tetragonal Tb<sub>5</sub>SiTe<sub>4</sub> (space group I4/m, no. 87) / r2SCAN+rVV10 / contribution of {001} to the surface area of the equilibrium crystal shape (ECS) 35.5 %
tetragonal SnHgTl<sub>2</sub>Te<sub>4</sub>(100) surface (space group I-42m, no. 121) / r2SCAN meta-GGA / surface energy per unit area 0.18 J m-2
CaSnO3 (space group R-3), neutral O vacancy / r2SCAN meta-GGA / net magnetic moment of the vacancy supercell relative to the pristine supercell 0.00 μB
monoclinic WScO<sub>4</sub> (space group P2/c, no. 13) / r2SCAN+U / maximum magnetic moment on an individual atom 0.40 μB / saturation magnetic polarisation J<sub>s</sub> 0.00 T / energy advantage of parallel spin alignment over the best alternative arrangement -9.9 meV per magnetic atom
tetragonal Cu<sub>4</sub>ZrSc<sub>5</sub> (space group P4/mmm, no. 123) / r2SCAN meta-GGA (remark: the magnetic order is undecided) / magnetic moment 0.00 μB per atom
hexagonal Al<sub>3</sub>BC (space group P6<sub>3</sub>/mmc, no. 194) / HSE06 hybrid DFT / theoretical energy gap 0.99 eV
orthorhombic NiNa<sub>2</sub>O<sub>2</sub> (space group Cmc2<sub>1</sub>, no. 36) / r2SCAN+U / ρ 3.91 g cm⁻³ / energy relative to the most stable decomposition products -17 meV/atom
H-type La<sub>2</sub>Si<sub>2</sub>O<sub>7</sub>, neutral oxygen-site vacancy (VO), under oxygen-rich conditions / r2SCAN meta-GGA / formation energy 5.73 eV
MgPdZn2 (space group Fm-3m) / r2SCAN meta-GGA / ρ 7.29 g cm⁻³ / energy relative to the most stable decomposition products 82 meV/atom / cohesive energy E<sub>c</sub> 2.56 eV/atom / N(E<sub>F</sub>) 0.27 per eV per atom
Mg8Zn8Si16BiAs31 (space group P1) / HSEsol / V/N 22.3 Å³/atom
orthorhombic CrSI (space group Pmmn, no. 59) / r2SCAN+rVV10 / shear modulus μ 23 GPa / Young's modulus of elasticity 55 GPa
orthorhombic V<sub>3</sub>TiC (space group Pnma, no. 62), nitrogen in an interstitial position (N<sub>i</sub>) / r2SCAN meta-GGA / single-atom nitrogen binding energy in the host 3.57 eV / relaxation volume of one N interstitial 3.1 Å^3 / net cell magnetic moment change ΔM for one added N atom 0.00 μB
tetragonal Cd<sub>8</sub>Cu<sub>4</sub>Na (space group I4/mmm, no. 139) / r2SCAN+rVV10 / elongation of the Wulff polyhedron 1 / flatness of the crystal's equilibrium form 1.03 / surface area fraction of the dominant form on the equilibrium crystal shape 25 % / weighted surface energy γ̄ (Wulff shape) 1.054 J m-2 / E<sub>f</sub> of a 5 nm nanoparticle 0.115 eV/atom / equilibrium crystal shape (ECS) sphericity Ψ 0.97
orthorhombic BiSbS<sub>3</sub> (space group Pnma, no. 62) / an optimally tuned hybrid with spin-orbit coupling / theoretical energy gap 1.58 eV
hexagonal GaCo<sub>4</sub>Nd(10-10) surface (space group P6/mmm, no. 191) / r2SCAN meta-GGA / electron work function 4.07 eV
hexagonal AlInO<sub>3</sub> (space group P6<sub>3</sub>/mmc, no. 194) / r2SCAN meta-GGA / V/N 10.9 Å³/atom
NiCuAl (space group P-3m1) / r2SCAN meta-GGA / magnetic moment 0.00 μB per atom
tetragonal In<sub>2</sub>MgS<sub>4</sub> (space group P4<sub>1</sub>22, no. 91) / r2SCAN meta-GGA / ρ 4.08 g cm⁻³ / energy relative to the most stable decomposition products -7 meV/atom / cohesive energy E<sub>c</sub> 3.65 eV/atom [experiment: In2MgS4 (spinel, Fd-3m): density 4.132 g/cm³ (X-ray density)]
SrCu2O2 (space group I41/amd) / r2SCAN+rVV10 / B<sub>0</sub> 87 GPa
orthorhombic VBiO<sub>4</sub>, gap: HSE06, wavelength: 589, thickness: 500 / r2SCAN with spin-orbit coupling, by independent particles and with the shift to HSE06's gap, at long wavelengths / static refractive index (independent-particle approximation with spin-orbit coupling) 2.40 / static birefringence Δn (IPA, with SOC) 0.055
TlBiO3 (space group R3c) / HSE06 with spin-orbit coupling where it matters, at 300 K / HSE06 electron DOS mass 3.27 m₀
Ta5Ge3B (space group P63/mcm), (0001) surface / r2SCAN+rVV10 / electron work function 3.79 eV
cubic Pt<sub>32</sub>B (space group Pm-3m, no. 221), nonmagnetic calculation / r2SCAN meta-GGA / ΔH<sub>f</sub> -0.01 eV/atom
CrNi5 (space group Cmmm) / r2SCAN+rVV10 / ΔH<sub>f</sub> 0.03 eV/atom